According to EV93, La2Rh2PdGe3 (Amm2) has a calculated band-gap energy of 0.00 eV.

According to MACE-MPA-0 (machine-learned potential), Mn3NiPt4 (Cmmm, No. 65) ([100] axis strained uniaxially by +1.2%) has an energy relative to the unstrained structure of 0.659 meV atom⁻¹ and a stress along the uniaxial loading direction (positive for tension) of 1.183 GPa.

When Li2ZnGeS4 (β, monoclinic, Pc) is measured, the band gap is 3.49 eV. According to HSE06, Li2ZnGeS4 (I-42m) has a calculated direct gap E_g,dir of 3.450 eV.

At the PET-OMat-S (machine-learned potential) level, ZnCoAl4O8 (F-43m) shows an isotropic shear modulus μ (Hill approximation) of 95.72 GPa, an E_Hill of 245.7 GPa, an elastic modulus C11 of 271.0 GPa, an elastic modulus C12 of 148.3 GPa, an elastic modulus C44 of 129.0 GPa and a ν_H of 0.284.

At the r2SCAN level, Mo2O4Zn (Fd-3m, No. 227) ([110] axis strained uniaxially by -1.5%) shows a D(E) averaged from about 0.4 eV below to about 0.4 eV above E_F of 0.494 states/eV per atom, an energy relative to the unstrained structure of 0.791 meV atom⁻¹ and a stress along the uniaxial loading direction (positive for tension) of -1.421 GPa.

At the HSE06 level, N4Rb2TiW (I-4, No. 82) shows a calculated band-gap energy of 2.70 eV.

At the r2SCAN level, TiRuAl5 (P4/mmm) shows an a-axis lattice constant of 4.114 angstrom, a lattice constant c of 6.621 angstrom, a mass density of 4.207 g/cm³, a mean distance to the closest neighbouring atom of 2.574 angstrom, a shortest Ru nearest-neighbour distance of 2.472 angstrom and a longest Ru–neighbour distance in the first coordination sphere of 2.472 angstrom.

According to PBEsol, Co4PtNi3 (C2/m) (-2.25% biaxial strain in the (100) plane, other dimensions held) (remark: doubtful) has an energy relative to the unstrained structure of 24.26 meV atom⁻¹.

At the OFR2 level, BRu (P-6m2, No. 187) shows a volume of 10.0 Å³ per atom.

According to PET-OMat-S (machine-learned potential), CdS2Se3Zn4 (I-4m2, No. 119) has a volume of 23.3 Å³ per atom.

At the PBEsol level, O6Pb2ReZn (I4/m, No. 87) shows a D(E) averaged from about 0.2 eV below to about 0.2 eV above E_F of 0.429 states/eV per atom, a spin polarization around the Fermi energy of 23.64 % and a maximum site-projected spin moment of 0.206 μ_B.

At the HSE06 level, zircon O4ScV (under uniaxial strain of -3.6% in the [001] direction, other dimensions fixed) shows a mean distance to the closest neighbouring atom of 1.756 angstrom, a shortest Sc nearest-neighbour distance of 2.129 angstrom and a longest Sc–neighbour distance in the first coordination sphere of 2.293 angstrom.

At the r2SCAN level, AgRu5W4 (C2/m, No. 12) shows a D(E) averaged from about 0.2 eV below to about 0.2 eV above E_F of 0.574 states/eV per atom.

At the mTASK level, Ag4CoCu3 (P3m1, No. 156) shows a D(E) averaged from about 0.2 eV below to about 0.2 eV above E_F of 0.331 states/eV per atom, a spin polarization around the Fermi energy of -23.87 % and a maximum site-projected spin moment of 2.123 μ_B.

According to HSE06, Hf4TiV (Amm2, No. 38) (remark: doubtful: it includes the strain energy of another functional's geometry) has a formation energy of 0.02 eV/atom.

According to r²SCAN+rVV10, Nb9AsO25 (P4/n) (-3% uniaxial strain along [110]) has a volume of 13.2 Å³ per atom.

At the r2SCAN level, CaCdPH (P63mc) shows an effective mass of electrons of 0.46 m_e.

At the SevenNet-l3i5+D3(BJ) (machine-learned potential) level, C3H5N3O8 (Cmc21) shows a formation energy of -0.30 eV/atom.

At the SCAN level, NiCu6Zn (P4/mmm) shows a D(E) averaged from about 0.2 eV below to about 0.2 eV above E_F of 0.343 states/eV per atom.

At the r2SCAN level, Cr3Fe (Cmcm, No. 63) (ε_biax = -2.4% in the (001) plane) shows an a-axis lattice constant of 5.490 angstrom, a lattice parameter b of 7.834 angstrom, a lattice constant c of 4.077 angstrom, a mass density of 8.023 g/cm³, a mean distance to the closest neighbouring atom of 2.381 angstrom and a shortest Fe nearest-neighbour distance of 2.378 angstrom.

According to PBEsol, Cu5NiRh2 (C2/m, No. 12) has a magnetic moment of 0.06 Bohr magnetons per atom.

According to SevenNet-0 (machine-learned potential), Al23Ta4 (P63/mmc, No. 194) has a volume of 17.3 Å³ per atom.

According to r2SCAN, F6GaTl (R-3, No. 148) (ε_biax = +3% in the (0001) plane) has an effective mass of electrons of 0.57 m_e.

At the PET-OMat-S (machine-learned potential) level, Ga3IrNb2 (R-3m, No. 166) (remark: without LO-TO splitting) shows an ω_max(Γ) of 331 1/cm.

At the TASK level, Fr4P2Zn (R-3m, No. 166) shows a calculated band-gap energy of 2.29 eV.

At the optB88-vdW level, Hf3PtS2Se6 (P2/m, No. 10) (remark: doubtful: it includes the strain energy of another functional's geometry) shows a formation energy of -1.17 eV/atom.

At the r2SCAN level, NiRhScSn (I-4m2, No. 119) (in the unit cell of ScRhPtSn) shows a mean distance to the closest neighbouring atom of 2.840 angstrom and a ⟨d_NN⟩ (Ni site, 12-fold coordination) of 2.888 angstrom.

At the PBEsol level, Ca2MnS3 (C2/m, No. 12) shows a maximum site-projected spin moment of 4.222 μ_B.

According to rVV10, HfS2Se2Zr (Pm, No. 6) has a calculated band-gap energy of 0.61 eV.

At the OFR2 level, Ti3C2 (P-3m1) shows a formation energy of -0.89 eV/atom.

According to r2SCAN, AlCa2NS2 (Cmc21, No. 36) has a hole eff. mass (directional harmonic avg.) of 1.872 m_e.

At the SevenNet-0 (machine-learned potential) level, Cu2In5 (C2/m, No. 12) (remark: doubtful: it relaxed to a cell whose proportions differ from the given one's by over 8%) shows a volume of 22.3 Å³ per atom.